## orthorhombic NaSi2O4(OH)·H2O in Fdd2
r2SCAN results
remark: signs depend on the cell's orientation
piezoelectric stress coefficient (e15): 0.05 C/m²
piezoelectric stress coefficient (e24): -0.05 C/m²
piezoelectric stress coefficient (e31): -0.09 C/m²
piezoelectric stress coefficient (e32): -0.05 C/m²
piezoelectric stress coefficient (e33): -0.23 C/m²

## orthorhombic HgNaPO4 in Cmcm
r2SCAN results
mean on site force constant (Na): 56 N/m
mean on site force constant (Hg): 162 N/m
mean on site force constant (P): 945 N/m
mean on site force constant (O): 315 N/m

## monoclinic CuCaP2O7 in P21/c, calculated at 600 K
r2SCAN results
frequency below which heat is carried in 100 nm grains (50%): 69 cm-1
frequency below which heat is carried in 100 nm grains (90%): 228 cm-1

## rhombohedral HfIn2MnO6 in R3
r2SCAN+U and HSE06 results
remark: signs depend on the cell's orientation
piezoelectric strain coefficient (d11): -1.9 pC/N
piezoelectric strain coefficient (d14): 5.6 pC/N
piezoelectric strain coefficient (d15): -5.7 pC/N
piezoelectric strain coefficient (d22): -1.1 pC/N
piezoelectric strain coefficient (d31): 0.5 pC/N
piezoelectric strain coefficient (d33): -3.0 pC/N